Relaxed structures from a DFT study of V on Si's site at the Si core of the basal 90° Shockley partial in SiC (P63mc)

They can include metastable forms and reference structures, such as a clean host or a free molecule. Learned potentials proposed many of the starting structures, and made any amorphous part.

The defect in the dipole's cell (C448Si447V, charge +1), relaxed in r2SCAN:
896
Lattice="19.5304 -20.1947 -1.4829 17.7455 20.1947 1.5496 0 0 12.3107" pbc="T T T"
C 7.01 -2.979 -0.084
Si 5.332 -2.254 -0.103
C 19.102 -17.969 -0.029
Si 20.902 -17.345 -0.031
C 20.983 -15.451 -0.008
C 15.689 -15.423 -0.007
Si 17.465 -14.799 -0.004
Si 22.776 -14.827 -0.003
C 17.498 -12.907 0.015
C 22.814 -12.921 0.023
Si 15.736 -12.274 0.017
Si 21.041 -12.286 0.021
Si 26.388 -12.316 0.045
C 10.428 -10.417 0.024
C 15.735 -10.397 0.034
C 21.051 -10.39 0.039
Si 13.962 -9.778 0.034
Si 19.271 -9.759 0.041
Si 24.618 -9.749 0.048
C 8.647 -7.952 0.005
Si 10.419 -7.356 0.037
C 31.81 -5.315 0.029
Si 6.934 -4.852 -0.033
Si 28.179 -4.59 0.041
C 33.731 -2.809 -0.001
C 28.174 -2.593 0.019
Si 31.966 -2.151 -0.009
C 26.398 -10.396 0.051
C 13.94 -7.901 0.051
C 19.249 -7.863 0.059
C 24.615 -7.83 0.061
C 29.971 -7.824 0.051
Si 15.695 -7.258 0.06
Si 21.021 -7.231 0.063
Si 26.398 -7.182 0.063
C 10.411 -5.508 0.061
C 15.643 -5.375 0.083
C 20.968 -5.339 0.082
C 26.384 -5.255 0.075
Si 12.138 -4.818 0.084
Si 17.39 -4.728 0.087
Si 22.736 -4.694 0.088
C 12.083 -2.934 0.131
C 17.277 -2.835 0.109
C 22.623 -2.799 0.114
Si 15.48 -2.219 0.121
Si 20.792 -2.188 0.11
Si 26.239 -2.087 0.116
C 15.255 -0.334 0.148
C 20.581 -0.304 0.129
Si 18.77 0.323 0.122
Si 10.319 -2.407 0.156
C 25.925 -0.206 0.238
Si 13.426 0.279 0.196
Si 24.069 0.384 0.163
C 9.896 -0.574 0.452
C 8.308 -0.558 1.101
C 4.435 -2.875 1.448
Si 7.889 -2.391 1.442
C 2.929 -0.318 1.415
C 29.672 -0.247 1.412
Si 4.758 0.293 1.367
C 4.937 2.184 1.431
Si 6.777 2.767 1.438
Si 18.248 -17.331 1.513
C 23.656 -15.471 1.532
C 18.328 -15.44 1.531
Si 14.835 -14.774 1.535
Si 20.111 -14.811 1.534
Si 7.765 -7.349 1.538
C 7.778 -5.495 1.521
C 31.006 -2.767 1.542
Si 2.712 -2.214 1.453
Si 34.67 -2.186 1.533
Si 29.217 -2.083 1.544
C 34.879 -0.291 1.502
Si 36.686 0.334 1.508
Si 31.441 0.39 1.462
C 31.587 2.277 1.516
Si 33.368 2.887 1.524
C 6.819 4.676 1.494
C 28.182 4.864 1.546
Si 29.95 5.454 1.548
Si 10.429 10.436 1.543
C 15.798 12.311 1.531
C 21.099 12.284 1.534
Si 17.583 12.932 1.528
Si 22.87 12.888 1.535
Si 12.241 12.973 1.529
C 17.642 14.825 1.508
C 22.907 14.764 1.511
Si 14.099 15.485 1.507
Si 19.434 15.452 1.502
C 19.552 17.349 1.471
Si 17.81 17.996 1.474
C 14.856 -12.894 1.553
C 20.15 -12.912 1.556
C 25.487 -12.945 1.577
Si 13.092 -12.269 1.555
Si 18.383 -12.281 1.558
Si 23.712 -12.296 1.567
C 13.087 -10.405 1.569
C 18.387 -10.393 1.576
C 23.724 -10.389 1.582
Si 11.312 -9.805 1.566
Si 16.613 -9.764 1.577
Si 21.941 -9.755 1.582
Si 27.29 -9.75 1.593
C 11.301 -7.945 1.577
C 16.587 -7.875 1.596
C 21.928 -7.85 1.599
C 27.295 -7.819 1.599
Si 13.052 -7.297 1.592
Si 18.35 -7.243 1.601
Si 23.706 -7.211 1.603
Si 29.079 -7.177 1.59
C 13.018 -5.424 1.618
C 18.294 -5.355 1.621
C 23.667 -5.309 1.62
C 29.093 -5.237 1.58
Si 9.541 -4.917 1.602
Si 14.751 -4.752 1.627
Si 20.052 -4.715 1.625
Si 30.928 -4.669 1.569
Si 25.446 -4.647 1.624
C 19.934 -2.821 1.646
Si 18.124 -2.202 1.649
C 10.509 2.085 1.648
C 15.938 2.202 1.646
C 21.254 2.229 1.635
C 26.429 2.398 1.629
Si 12.303 2.769 1.645
Si 17.7 2.838 1.634
Si 22.988 2.88 1.634
Si 28.161 3.022 1.556
C 12.236 4.672 1.602
C 17.614 4.726 1.606
C 22.923 4.761 1.603
Si 8.626 5.286 1.561
Si 14.019 5.331 1.601
Si 19.377 5.366 1.601
Si 24.663 5.432 1.59
C 8.635 7.219 1.554
C 13.991 7.24 1.577
C 19.338 7.258 1.58
C 24.643 7.3 1.574
C 29.953 7.319 1.563
Si 12.203 7.863 1.569
Si 17.557 7.88 1.576
Si 22.867 7.896 1.576
Si 28.179 7.923 1.564
C 12.205 9.779 1.55
C 17.549 9.771 1.556
C 22.856 9.766 1.561
Si 15.775 10.407 1.551
Si 21.087 10.397 1.555
Si 26.396 10.381 1.565
C 9.556 -3.087 1.666
C 14.651 -2.86 1.658
C 25.361 -2.74 1.652
Si 12.866 -2.26 1.679
Si 23.492 -2.16 1.653
C 17.922 -0.317 1.662
C 23.254 -0.277 1.692
Si 16.105 0.309 1.677
Si 21.43 0.34 1.664
C 12.576 -0.377 1.761
Si 26.644 0.562 1.838
Si 10.704 0.185 1.891
Si 7.491 0.207 2.748
C 5.618 -0.36 2.877
Si 28.874 0.545 2.854
C 19.102 -17.969 3.05
Si 20.902 -17.345 3.047
Si 6.933 -4.852 3.045
C 7.01 -2.979 2.994
Si 5.332 -2.253 2.975
C 32.251 -0.264 3.009
Si 2.073 0.321 2.963
Si 34.047 0.35 3.041
C 7.684 2.105 2.968
C 2.24 2.213 2.985
Si 4.056 2.826 2.978
Si 5.93 5.332 3.034
C 14.974 14.842 3.048
C 20.287 14.808 3.046
Si 22.069 15.422 3.042
Si 16.778 15.465 3.043
C 16.893 17.363 3.019
C 20.983 -15.451 3.07
C 15.689 -15.424 3.07
Si 17.464 -14.799 3.074
Si 22.776 -14.827 3.075
C 17.498 -12.907 3.093
C 22.814 -12.921 3.1
Si 15.737 -12.274 3.095
Si 21.041 -12.286 3.099
Si 26.388 -12.316 3.123
C 10.427 -10.416 3.102
C 15.735 -10.396 3.112
C 21.051 -10.391 3.117
C 26.398 -10.397 3.128
Si 13.962 -9.777 3.112
Si 19.271 -9.76 3.118
Si 24.618 -9.75 3.125
C 8.646 -7.951 3.083
C 13.94 -7.9 3.129
C 19.249 -7.863 3.136
C 24.614 -7.831 3.139
C 29.972 -7.826 3.13
Si 10.419 -7.356 3.115
Si 15.695 -7.258 3.137
Si 21.021 -7.231 3.141
Si 26.397 -7.182 3.141
C 10.411 -5.508 3.139
C 31.813 -5.319 3.11
Si 28.178 -4.588 3.121
C 33.737 -2.813 3.079
C 28.171 -2.614 3.094
Si 31.974 -2.154 3.071
C 34.206 2.24 3.059
C 29.01 2.389 3.061
Si 9.544 2.692 3.139
Si 30.773 2.949 3.064
C 9.527 4.626 3.118
C 14.935 4.71 3.145
C 20.276 4.737 3.144
C 25.546 4.835 3.132
C 30.812 4.817 3.081
Si 11.319 5.296 3.132
Si 16.708 5.354 3.14
Si 22.028 5.384 3.138
Si 27.299 5.47 3.097
C 11.31 7.22 3.11
C 16.67 7.252 3.118
C 21.995 7.268 3.117
C 27.295 7.326 3.101
Si 9.53 7.864 3.094
Si 14.883 7.873 3.113
Si 20.218 7.885 3.115
Si 25.518 7.915 3.11
C 9.536 9.789 3.083
C 14.881 9.773 3.093
C 20.206 9.768 3.097
C 25.51 9.773 3.104
Si 13.104 10.416 3.087
Si 18.437 10.404 3.091
Si 23.736 10.387 3.097
C 13.125 12.33 3.071
C 18.456 12.3 3.071
C 23.738 12.259 3.079
Si 14.919 12.944 3.067
Si 20.233 12.919 3.069
C 15.643 -5.375 3.161
C 20.968 -5.339 3.159
C 26.382 -5.258 3.153
Si 12.138 -4.818 3.161
Si 17.39 -4.728 3.164
Si 22.736 -4.694 3.164
C 12.083 -2.934 3.209
C 17.276 -2.835 3.186
C 22.624 -2.798 3.187
Si 10.319 -2.407 3.233
Si 15.48 -2.219 3.198
Si 20.793 -2.188 3.185
Si 26.237 -2.084 3.198
C 15.255 -0.334 3.225
C 20.587 -0.304 3.198
Si 18.772 0.323 3.195
Si 24.067 0.375 3.25
C 13.245 2.171 3.197
C 18.607 2.215 3.175
C 23.871 2.261 3.178
Si 15.018 2.818 3.179
Si 20.356 2.852 3.169
Si 25.566 2.979 3.171
C 25.889 -0.216 3.344
Si 13.426 0.279 3.273
C 9.896 -0.574 3.53
C 8.308 -0.558 4.178
C 29.624 -0.198 4.425
Si 4.758 0.293 4.445
C 4.435 -2.875 4.527
Si 7.889 -2.391 4.519
Si 2.712 -2.214 4.531
C 2.928 -0.318 4.494
Si 31.419 0.387 4.53
C 4.937 2.184 4.509
Si 6.777 2.767 4.516
C 19.552 17.349 4.549
C 18.005 19.892 4.529
Si 18.246 -17.331 4.591
C 23.656 -15.471 4.61
C 18.327 -15.441 4.609
Si 14.834 -14.774 4.611
Si 20.111 -14.811 4.612
C 14.856 -12.893 4.63
C 20.15 -12.913 4.634
Si 13.092 -12.269 4.632
Si 18.383 -12.282 4.635
Si 23.712 -12.296 4.645
C 13.087 -10.405 4.647
Si 11.312 -9.806 4.645
Si 7.765 -7.349 4.615
C 7.778 -5.495 4.599
Si 30.924 -4.664 4.646
C 30.998 -2.76 4.618
Si 34.671 -2.186 4.612
Si 29.21 -2.059 4.597
C 34.881 -0.292 4.584
Si 36.685 0.334 4.588
C 31.588 2.275 4.59
Si 33.364 2.885 4.6
Si 28.164 3.026 4.617
C 6.819 4.676 4.572
C 28.178 4.87 4.623
Si 8.626 5.286 4.638
Si 29.948 5.455 4.624
C 8.635 7.219 4.632
C 29.953 7.321 4.64
Si 12.203 7.863 4.646
Si 28.179 7.924 4.642
C 12.206 9.778 4.628
C 17.549 9.771 4.634
C 22.855 9.767 4.638
Si 10.429 10.436 4.621
Si 15.775 10.407 4.628
Si 21.087 10.398 4.632
Si 26.396 10.382 4.643
C 15.798 12.31 4.609
C 21.098 12.284 4.612
Si 17.583 12.931 4.606
Si 22.87 12.888 4.612
Si 12.242 12.971 4.609
C 17.642 14.825 4.586
C 22.907 14.764 4.589
Si 14.101 15.483 4.586
Si 19.434 15.452 4.58
Si 17.81 17.995 4.553
C 25.487 -12.945 4.654
C 18.387 -10.394 4.653
C 23.724 -10.39 4.66
Si 16.613 -9.764 4.655
Si 21.941 -9.755 4.66
Si 27.29 -9.75 4.671
C 11.3 -7.946 4.655
C 16.587 -7.875 4.673
C 21.927 -7.851 4.677
C 27.295 -7.82 4.676
Si 13.052 -7.297 4.67
Si 18.35 -7.243 4.678
Si 23.705 -7.212 4.681
Si 29.078 -7.176 4.669
C 13.018 -5.424 4.696
C 18.294 -5.355 4.699
C 23.664 -5.31 4.698
C 29.092 -5.239 4.658
Si 9.541 -4.917 4.679
Si 14.751 -4.752 4.704
Si 20.052 -4.714 4.702
Si 25.443 -4.649 4.7
C 9.556 -3.087 4.744
C 14.651 -2.859 4.736
C 19.934 -2.821 4.721
C 25.353 -2.746 4.728
Si 18.124 -2.202 4.725
Si 23.486 -2.16 4.73
C 17.922 -0.316 4.736
Si 21.421 0.34 4.74
C 10.509 2.085 4.725
C 15.938 2.202 4.723
C 21.249 2.229 4.712
C 26.43 2.392 4.707
Si 12.303 2.769 4.723
Si 17.699 2.838 4.71
Si 22.983 2.879 4.711
C 12.236 4.672 4.68
C 17.614 4.726 4.683
C 22.92 4.761 4.68
Si 14.019 5.331 4.678
Si 19.377 5.366 4.678
Si 24.66 5.436 4.669
C 13.991 7.24 4.655
C 19.339 7.258 4.657
C 24.642 7.303 4.653
Si 17.557 7.88 4.653
Si 22.867 7.897 4.653
Si 12.866 -2.26 4.757
C 12.577 -0.377 4.839
C 23.23 -0.279 4.768
Si 16.106 0.309 4.753
Si 10.704 0.185 4.969
Si 26.628 0.55 4.951
Si 7.492 0.207 5.826
Si 28.824 0.555 5.911
C 5.618 -0.36 5.955
Si 2.071 0.321 6.043
C 7.684 2.105 6.046
C 19.099 -17.97 6.128
Si 20.901 -17.345 6.125
C 20.982 -15.451 6.147
C 15.688 -15.424 6.147
Si 6.934 -4.852 6.123
C 7.01 -2.979 6.071
Si 5.332 -2.253 6.053
Si 31.967 -2.152 6.145
C 32.233 -0.264 6.083
Si 34.034 0.35 6.116
C 2.239 2.213 6.064
C 34.204 2.24 6.136
C 29.009 2.398 6.128
Si 4.055 2.826 6.056
Si 30.769 2.948 6.133
Si 5.93 5.332 6.112
C 13.125 12.329 6.15
C 18.456 12.3 6.149
Si 14.919 12.943 6.146
Si 20.233 12.919 6.146
C 14.974 14.841 6.128
C 20.287 14.808 6.124
Si 22.069 15.423 6.119
Si 16.778 15.465 6.122
C 16.894 17.363 6.098
Si 17.463 -14.8 6.151
Si 22.776 -14.827 6.153
C 17.498 -12.908 6.171
C 22.813 -12.922 6.178
Si 15.736 -12.274 6.172
Si 21.041 -12.286 6.177
Si 26.388 -12.316 6.201
C 10.427 -10.417 6.181
C 15.735 -10.396 6.19
C 21.051 -10.391 6.195
C 26.398 -10.397 6.206
Si 13.962 -9.778 6.19
Si 19.271 -9.76 6.196
Si 24.618 -9.75 6.203
C 8.647 -7.952 6.16
C 13.94 -7.901 6.207
C 19.249 -7.863 6.214
C 24.614 -7.831 6.217
C 29.971 -7.825 6.208
Si 10.419 -7.356 6.193
Si 15.695 -7.258 6.215
Si 21.02 -7.232 6.218
Si 26.397 -7.182 6.218
C 10.411 -5.508 6.217
C 15.644 -5.375 6.239
C 20.966 -5.339 6.237
C 26.381 -5.258 6.229
C 31.81 -5.316 6.188
Si 12.138 -4.818 6.239
Si 17.391 -4.727 6.242
Si 22.734 -4.695 6.241
Si 28.176 -4.581 6.193
C 33.732 -2.811 6.156
C 28.165 -2.603 6.163
Si 9.544 2.692 6.216
Si 20.352 2.853 6.246
Si 25.561 2.976 6.24
C 9.527 4.626 6.195
C 14.935 4.71 6.223
C 20.274 4.738 6.221
C 25.543 4.834 6.208
C 30.812 4.818 6.156
Si 11.32 5.296 6.209
Si 16.708 5.353 6.218
Si 22.027 5.384 6.215
Si 27.297 5.471 6.171
C 11.31 7.22 6.187
C 16.671 7.252 6.195
C 21.995 7.268 6.195
C 27.294 7.327 6.179
Si 9.53 7.864 6.172
Si 14.884 7.872 6.191
Si 20.217 7.885 6.193
Si 25.518 7.916 6.188
C 9.536 9.788 6.161
C 14.881 9.773 6.171
C 20.206 9.768 6.174
C 25.51 9.774 6.182
Si 13.104 10.415 6.165
Si 18.436 10.404 6.169
Si 23.736 10.388 6.175
C 23.738 12.259 6.156
C 12.083 -2.934 6.286
C 17.278 -2.834 6.264
C 22.619 -2.8 6.263
Si 10.319 -2.407 6.311
Si 15.48 -2.218 6.276
Si 20.789 -2.187 6.262
Si 26.219 -2.081 6.272
C 15.256 -0.334 6.303
C 20.575 -0.304 6.274
Si 18.767 0.323 6.272
Si 24.034 0.37 6.327
C 13.245 2.171 6.274
C 18.603 2.215 6.252
C 23.862 2.26 6.255
Si 15.018 2.818 6.257
C 25.825 -0.226 6.422
Si 13.427 0.279 6.351
C 9.896 -0.574 6.607
C 8.308 -0.558 7.256
C 29.608 -0.195 7.481
Si 4.758 0.293 7.522
C 4.435 -2.875 7.604
Si 7.889 -2.391 7.597
Si 2.712 -2.214 7.609
C 2.929 -0.318 7.571
Si 31.398 0.39 7.602
C 4.937 2.184 7.586
Si 6.777 2.767 7.594
C 6.819 4.676 7.649
C 19.551 17.35 7.628
Si 17.809 17.996 7.631
C 18.001 19.892 7.61
Si 18.244 -17.331 7.669
C 23.656 -15.471 7.688
C 18.326 -15.441 7.687
Si 14.833 -14.774 7.688
Si 20.11 -14.812 7.69
C 14.855 -12.894 7.708
C 20.15 -12.913 7.711
C 25.487 -12.945 7.732
Si 13.091 -12.271 7.709
Si 18.383 -12.281 7.713
Si 23.711 -12.296 7.722
C 13.086 -10.407 7.725
C 18.387 -10.394 7.731
C 23.724 -10.389 7.738
Si 11.312 -9.806 7.722
Si 16.613 -9.764 7.732
Si 21.941 -9.756 7.738
Si 27.29 -9.749 7.748
C 11.301 -7.946 7.732
Si 7.766 -7.35 7.693
Si 13.052 -7.297 7.748
Si 29.077 -7.174 7.745
C 7.778 -5.495 7.676
C 29.089 -5.235 7.734
Si 30.921 -4.661 7.723
C 30.991 -2.757 7.696
Si 34.664 -2.185 7.69
Si 29.202 -2.053 7.662
C 34.864 -0.29 7.664
Si 36.678 0.334 7.667
C 31.584 2.275 7.665
Si 33.36 2.884 7.675
Si 28.161 3.026 7.677
C 28.177 4.869 7.699
Si 8.626 5.286 7.716
Si 24.659 5.436 7.744
Si 29.948 5.454 7.698
C 8.635 7.219 7.71
C 13.991 7.24 7.732
C 19.339 7.258 7.735
C 24.642 7.302 7.731
C 29.953 7.32 7.717
Si 12.203 7.863 7.724
Si 17.557 7.88 7.731
Si 22.866 7.897 7.731
Si 28.179 7.921 7.721
C 12.205 9.778 7.706
C 17.549 9.771 7.712
C 22.855 9.767 7.716
Si 10.429 10.436 7.699
Si 15.775 10.407 7.706
Si 21.087 10.398 7.71
Si 26.396 10.381 7.721
C 15.798 12.311 7.688
C 21.098 12.284 7.689
Si 17.583 12.932 7.684
Si 22.87 12.888 7.69
Si 12.241 12.973 7.686
C 17.642 14.825 7.664
C 22.907 14.764 7.667
Si 14.098 15.484 7.663
Si 19.434 15.452 7.658
C 16.587 -7.875 7.751
C 21.926 -7.851 7.754
C 27.294 -7.819 7.754
Si 18.35 -7.242 7.756
Si 23.703 -7.212 7.758
C 13.018 -5.424 7.774
C 18.294 -5.355 7.777
C 23.662 -5.312 7.775
Si 9.541 -4.917 7.757
Si 14.751 -4.752 7.782
Si 20.052 -4.714 7.78
Si 25.439 -4.652 7.776
C 9.556 -3.087 7.821
C 14.651 -2.859 7.813
C 19.935 -2.82 7.801
C 25.343 -2.753 7.804
Si 12.867 -2.26 7.835
Si 18.124 -2.201 7.804
Si 23.477 -2.16 7.807
C 17.922 -0.316 7.816
C 23.197 -0.282 7.845
Si 16.106 0.309 7.832
Si 21.404 0.339 7.818
C 10.51 2.085 7.803
C 15.938 2.202 7.801
C 21.243 2.23 7.789
C 26.424 2.391 7.776
Si 12.303 2.769 7.801
Si 17.699 2.838 7.789
Si 22.976 2.881 7.785
C 12.236 4.672 7.758
C 17.614 4.726 7.762
C 22.919 4.762 7.758
Si 14.02 5.331 7.756
Si 19.377 5.366 7.757
C 12.577 -0.377 7.917
Si 10.704 0.186 8.046
Si 26.592 0.542 7.99
Si 7.492 0.207 8.903
C 5.618 -0.36 9.032
Si 28.787 0.551 8.96
C 7.01 -2.979 9.149
Si 5.332 -2.253 9.13
Si 2.072 0.321 9.118
C 7.684 2.105 9.123
C 2.239 2.213 9.141
Si 4.055 2.826 9.134
C 19.1 -17.969 9.204
Si 20.901 -17.345 9.202
C 20.982 -15.451 9.225
C 15.688 -15.421 9.225
Si 17.464 -14.798 9.229
Si 22.776 -14.827 9.23
C 17.498 -12.907 9.248
Si 15.736 -12.275 9.249
C 8.647 -7.952 9.238
Si 6.934 -4.852 9.2
C 33.724 -2.805 9.235
C 28.156 -2.597 9.237
Si 31.955 -2.148 9.224
C 32.195 -0.255 9.175
Si 34.021 0.354 9.2
C 34.199 2.241 9.215
C 29.006 2.388 9.191
Si 30.765 2.947 9.203
C 30.81 4.815 9.233
Si 5.93 5.332 9.19
Si 27.3 5.46 9.25
Si 9.53 7.864 9.249
C 9.535 9.789 9.238
C 14.881 9.773 9.248
Si 13.104 10.416 9.243
Si 18.437 10.404 9.247
C 13.124 12.33 9.228
C 18.456 12.3 9.226
C 23.738 12.259 9.234
Si 14.919 12.945 9.224
Si 20.233 12.919 9.224
C 14.972 14.843 9.206
C 20.288 14.808 9.201
Si 22.069 15.422 9.197
Si 16.777 15.466 9.199
C 16.889 17.365 9.176
C 22.813 -12.921 9.256
Si 21.041 -12.286 9.254
Si 26.388 -12.316 9.278
C 10.428 -10.418 9.258
C 15.735 -10.397 9.267
C 21.051 -10.391 9.273
C 26.398 -10.396 9.284
Si 13.962 -9.778 9.267
Si 19.271 -9.76 9.274
Si 24.618 -9.75 9.281
C 13.94 -7.901 9.284
C 19.249 -7.863 9.292
C 24.614 -7.831 9.294
C 29.971 -7.824 9.285
Si 10.419 -7.356 9.271
Si 15.695 -7.258 9.293
Si 21.02 -7.231 9.296
Si 26.396 -7.182 9.296
C 10.411 -5.508 9.294
C 15.644 -5.375 9.316
C 20.967 -5.338 9.315
C 26.379 -5.256 9.307
C 31.808 -5.313 9.265
Si 12.138 -4.818 9.317
Si 17.391 -4.727 9.32
Si 22.735 -4.694 9.321
Si 28.172 -4.583 9.268
C 17.277 -2.834 9.342
C 22.621 -2.798 9.347
Si 20.79 -2.187 9.343
Si 26.207 -2.086 9.34
C 18.604 2.215 9.332
C 23.857 2.261 9.327
Si 9.544 2.692 9.294
Si 15.018 2.818 9.335
Si 20.353 2.852 9.326
Si 25.554 2.978 9.304
C 9.527 4.626 9.273
C 14.935 4.71 9.301
C 20.275 4.738 9.3
C 25.543 4.833 9.284
Si 11.32 5.296 9.287
Si 16.708 5.354 9.296
Si 22.027 5.384 9.294
C 11.31 7.22 9.265
C 16.67 7.252 9.273
C 21.995 7.268 9.273
C 27.296 7.319 9.26
Si 14.883 7.873 9.268
Si 20.218 7.885 9.271
Si 25.519 7.912 9.267
C 20.206 9.768 9.252
C 25.511 9.771 9.26
Si 23.737 10.386 9.253
C 12.083 -2.934 9.364
Si 10.319 -2.407 9.389
Si 15.48 -2.219 9.354
C 15.256 -0.334 9.381
C 20.577 -0.303 9.361
Si 13.427 0.279 9.428
Si 18.767 0.323 9.355
Si 24.008 0.37 9.389
C 13.245 2.171 9.352
C 25.782 -0.235 9.456
C 9.896 -0.574 9.685
C 8.308 -0.558 10.334
C 29.547 -0.19 10.547
C 2.929 -0.318 10.648
Si 4.758 0.293 10.6
Si 18.247 -17.331 10.746
C 4.435 -2.875 10.681
Si 7.889 -2.391 10.675
Si 2.712 -2.214 10.686
Si 29.185 -2.076 10.745
C 34.873 -0.29 10.734
Si 36.682 0.334 10.74
Si 31.4 0.419 10.716
C 4.937 2.184 10.664
C 31.581 2.29 10.746
Si 6.778 2.767 10.671
Si 28.159 2.989 10.741
C 6.819 4.676 10.727
C 17.642 14.825 10.741
C 22.907 14.763 10.745
Si 14.096 15.487 10.74
Si 19.434 15.452 10.735
C 19.551 17.35 10.705
Si 17.809 17.996 10.708
C 18.002 19.892 10.684
C 23.656 -15.471 10.765
C 18.327 -15.44 10.764
Si 14.836 -14.775 10.768
Si 20.111 -14.811 10.767
C 14.854 -12.895 10.786
C 20.15 -12.913 10.789
C 25.487 -12.945 10.81
Si 13.09 -12.271 10.787
Si 18.383 -12.281 10.79
Si 23.712 -12.296 10.8
C 13.086 -10.407 10.802
C 18.387 -10.393 10.809
C 23.724 -10.389 10.815
Si 11.312 -9.806 10.799
Si 16.613 -9.764 10.81
Si 21.941 -9.755 10.815
Si 27.29 -9.75 10.826
C 11.301 -7.946 10.81
C 16.587 -7.875 10.829
C 21.927 -7.85 10.832
C 27.294 -7.818 10.832
Si 7.766 -7.35 10.771
Si 13.052 -7.297 10.825
Si 18.35 -7.242 10.834
Si 23.705 -7.211 10.836
Si 29.077 -7.175 10.822
C 7.778 -5.495 10.754
C 29.088 -5.233 10.811
Si 9.541 -4.917 10.835
Si 30.92 -4.66 10.8
C 30.983 -2.747 10.775
Si 34.666 -2.185 10.765
C 26.423 2.386 10.84
Si 33.365 2.891 10.754
C 12.236 4.672 10.835
C 17.614 4.726 10.84
C 22.921 4.761 10.836
C 28.183 4.843 10.783
Si 8.626 5.286 10.793
Si 14.019 5.331 10.834
Si 19.377 5.366 10.835
Si 24.661 5.433 10.823
Si 29.948 5.447 10.776
C 8.635 7.219 10.787
C 13.991 7.24 10.81
C 19.338 7.258 10.813
C 24.642 7.3 10.809
C 29.952 7.314 10.796
Si 12.203 7.863 10.802
Si 17.557 7.88 10.809
Si 22.867 7.896 10.809
Si 28.18 7.921 10.798
C 12.205 9.779 10.784
C 17.549 9.771 10.789
C 22.856 9.766 10.794
Si 10.428 10.437 10.776
Si 15.775 10.407 10.784
Si 21.087 10.398 10.788
Si 26.396 10.381 10.798
C 15.798 12.311 10.765
C 21.099 12.284 10.767
Si 17.583 12.932 10.762
Si 22.87 12.887 10.768
Si 12.24 12.974 10.764
C 13.018 -5.424 10.851
C 18.294 -5.355 10.855
C 23.665 -5.309 10.854
Si 14.751 -4.752 10.86
Si 20.052 -4.714 10.859
Si 25.443 -4.649 10.856
C 9.556 -3.087 10.899
C 14.651 -2.859 10.891
C 19.934 -2.821 10.88
C 25.354 -2.743 10.89
Si 12.866 -2.26 10.912
Si 18.124 -2.201 10.882
Si 23.484 -2.158 10.89
C 17.921 -0.316 10.896
C 23.225 -0.277 10.937
Si 16.105 0.309 10.911
Si 21.416 0.34 10.905
C 10.509 2.085 10.881
C 15.938 2.202 10.879
C 21.249 2.23 10.87
Si 12.303 2.769 10.878
Si 17.699 2.838 10.868
Si 22.982 2.881 10.863
C 12.577 -0.377 10.994
Si 26.573 0.525 10.96
Si 10.704 0.186 11.124
Si 7.492 0.207 11.981
C 5.618 -0.36 12.11
V 28.788 0.481 12.134
C 32.236 -0.26 12.237
Si 2.073 0.321 12.196
C 7.684 2.105 12.201
C 2.239 2.213 12.218
Si 4.056 2.826 12.211
Si 34.041 0.352 12.27
C 34.202 2.241 12.291
C 29.008 2.371 12.296
Si 30.783 2.948 12.295
C 30.809 4.813 12.315
Si 5.93 5.332 12.267
Si 27.302 5.462 12.326
C 11.309 7.22 12.342
C 27.296 7.32 12.334
Si 9.53 7.864 12.327
Si 14.883 7.873 12.346
Si 20.218 7.884 12.348
Si 25.519 7.913 12.343
C 9.535 9.789 12.316
C 14.881 9.773 12.326
C 20.206 9.768 12.33
C 25.511 9.771 12.338
Si 13.104 10.416 12.32
Si 18.437 10.404 12.324
Si 23.737 10.386 12.33
C 13.125 12.33 12.304
C 18.456 12.3 12.304
C 23.738 12.259 12.312
Si 14.919 12.945 12.3
Si 20.233 12.919 12.302
C 14.973 14.843 12.281
C 20.288 14.808 12.279
Si 22.069 15.422 12.275
Si 16.777 15.466 12.276
C 16.89 17.365 12.252
C 13.245 2.171 12.43
C 18.606 2.215 12.41
C 23.872 2.263 12.408
Si 9.544 2.692 12.371
Si 15.018 2.818 12.413
Si 20.355 2.853 12.404
Si 25.57 2.972 12.391
C 9.527 4.626 12.351
C 14.935 4.71 12.379
C 20.276 4.738 12.378
C 25.549 4.828 12.361
Si 11.319 5.296 12.365
Si 16.708 5.354 12.374
Si 22.028 5.383 12.372
C 16.67 7.252 12.351
C 21.995 7.267 12.351
C 18.004 19.892 13.76
